DFT results

| crystal | symmetry | case | method | result |
|---|---|---|---|---|
| tetragonal Mg$_2$HfZrPt$_4$ | P4/mmm | - | PBEsol | density of electronic states g(E) within roughly 0.2 eV on either side of the Fermi level 0.497 states/eV per atom |
| LuAg2Al | Fm-3m | - | HSE06 | density of electronic states g(E) within roughly 0.2 eV on either side of the Fermi level 0.293 states/eV per atom; mean magnitude of the group velocity on the Fermi surface 8.331 10⁵ m/s |
| Mg3Rh2Au | Cmmm | on the lattice of Mg3Rh2Ni | LDA | density of electronic states g(E) within roughly 0.2 eV on either side of the Fermi level 0.207 states/eV per atom |
| Cr3N2 | R-3m | - | HSE06 | density of electronic states g(E) within roughly 0.2 eV on either side of the Fermi level 0.441 states/eV per atom |
| tetragonal WPtAg | P4/nmm | - | PBEsol | density of electronic states g(E) within roughly 0.2 eV on either side of the Fermi level 0.403 states/eV per atom; shear modulus (VRH average) 79.86 GPa; E$_{Hill}$ 213.1 GPa; elastic stiffness coefficient c$_{11}$ 419.0 GPa; elastic stiffness coefficient c$_{12}$ 112.5 GPa; elastic stiffness coefficient c$_{13}$ 148.3 GPa |
| tetragonal PdAuZn | I4mm | - | LAK | density of electronic states g(E) within roughly 0.2 eV on either side of the Fermi level 0.320 states/eV per atom; mean magnitude of the group velocity on the Fermi surface 8.521 10⁵ m/s |
| cubic HfZr$_3$C | Pm$\bar{3}$m | - | r²SCAN | density of electronic states g(E) within roughly 0.2 eV on either side of the Fermi level 1.129 states/eV per atom; shear modulus (VRH average) 61.49 GPa; E$_{Hill}$ 159.9 GPa; elastic stiffness coefficient c$_{11}$ 211.2 GPa; elastic stiffness coefficient c$_{12}$ 94.89 GPa; elastic stiffness coefficient c$_{44}$ 63.79 GPa |
| tetragonal LaMnCoP$_2$ | I$\bar{4}$m2 | - | PBEsol | density of electronic states g(E) within roughly 0.2 eV on either side of the Fermi level 0.707 states/eV per atom; shear modulus (VRH average) 80.21 GPa; E$_{Hill}$ 199.8 GPa; elastic stiffness coefficient c$_{11}$ 290.7 GPa; elastic stiffness coefficient c$_{12}$ 87.40 GPa; elastic stiffness coefficient c$_{13}$ 97.10 GPa |
| Au7Sn | Fm-3m | - | PBEsol | density of electronic states g(E) within roughly 0.2 eV on either side of the Fermi level 0.307 states/eV per atom |
| tetragonal Hf$_2$Au$_3$Li | P4mm | using the Hf$_2$Au$_3$Cu cell parameters | r²SCAN+D3(BJ) | density of electronic states g(E) within roughly 0.2 eV on either side of the Fermi level 0.467 states/eV per atom |
| tetragonal SrCdIn$_2$Ge | I4mm | - | r²SCAN | density of electronic states g(E) within roughly 0.2 eV on either side of the Fermi level 0.295 states/eV per atom; Drude ħω_p (rms average over x, y and z) 3.729 eV; Drude ħω_p (ab-plane component) 4.109 eV; c-axis unscreened plasma energy 2.819 eV; direction-averaged resistivity scaling figure of merit (ρ$_{0λ}$) 27.70 10⁻¹⁶ Ω m²; resistivity–mean free path product in the basal plane 23.50 10⁻¹⁶ Ω m² |
| HfZr4 | I4/m | - | HSEsol | density of electronic states g(E) within roughly 0.2 eV on either side of the Fermi level 1.106 states/eV per atom |
| rhombohedral InGa$_2$BSb$_4$ | R3m | - | HSE06 | density of electronic states g(E) within roughly 0.2 eV on either side of the Fermi level 0.037 states/eV per atom |
| hexagonal ZrAu$_3$ | P6$_3$/mmc | - | WC | density of electronic states g(E) within roughly 0.2 eV on either side of the Fermi level 0.672 states/eV per atom |
| trigonal AuSnSb | P3m1 | - | SCAN+rVV10 | density of electronic states g(E) within roughly 0.2 eV on either side of the Fermi level 0.416 states/eV per atom; mean magnitude of the group velocity on the Fermi surface 11.79 10⁵ m/s |
| orthorhombic HfZrCoNi | Amm2 | - | r²SCAN+rVV10 | density of electronic states g(E) within roughly 0.2 eV on either side of the Fermi level 0.781 states/eV per atom; mean magnitude of the group velocity on the Fermi surface 2.980 10⁵ m/s |
| YZrZn6 | P-6m2 | - | r²SCAN | density of electronic states g(E) within roughly 0.2 eV on either side of the Fermi level 0.417 states/eV per atom |
| tetragonal Ca$_2$IrNiO$_6$ | I4/m | - | PBEsol | density of electronic states g(E) within roughly 0.2 eV on either side of the Fermi level 0.543 states/eV per atom; near-E$_F$ spin polarization -37.36 %; largest local spin magnetic moment μ$_{spin}$ 0.718 μ_B |
| orthorhombic La$_2$NiZn | Amm2 | -1.5% equibiaxial strain in (001) | HSE06 | density of electronic states g(E) within roughly 0.2 eV on either side of the Fermi level 0.714 states/eV per atom; mean magnitude of the group velocity on the Fermi surface 2.513 10⁵ m/s; strain energy 1.914 meV per atom; average in-plane stress (tensile positive) -0.756 GPa |
| tetragonal Ti$_3$ReCo$_2$ | P4/mmm | - | r²SCAN | density of electronic states g(E) within roughly 0.2 eV on either side of the Fermi level 0.686 states/eV per atom |
| orthorhombic HfNb$_2$Mo$_3$ | Amm2 | - | WC | density of electronic states g(E) within roughly 0.2 eV on either side of the Fermi level 0.902 states/eV per atom |
| tetragonal SrCaRu$_2$Ge$_2$ | P4mm | - | HSE06 | density of electronic states g(E) within roughly 0.2 eV on either side of the Fermi level 0.201 states/eV per atom |
| cubic lanthanum dihydride | - | - | LDA | density of electronic states g(E) within roughly 0.2 eV on either side of the Fermi level 0.314 states/eV per atom; mean magnitude of the group velocity on the Fermi surface 5.117 10⁵ m/s |
| trigonal NiCu$_3$Mg$_2$ | P$\bar{3}$m1 | using the NiCu$_3$Al$_2$ cell parameters | HSE06 | density of electronic states g(E) within roughly 0.2 eV on either side of the Fermi level 0.328 states/eV per atom |